Calculated properties

[r2SCAN+rVV10//rev-vdW-DF2] NH adsorbed on W(110) (remark: the same calculation in rev-vdW-DF2 missed its lab check): E_form using NH3 gas and H2 gas as references = -1.72 eV
[B2GP-PLYP-D3(BJ)//ωB97X-D3(BJ)] reaction InH3(AsH3)(g) + e⁻ → InH2(AsH3)⁺(g) + H(g) + 2e⁻ (remark: not checked against measurements): thermochemical threshold Eth(0 K) = 8.83 eV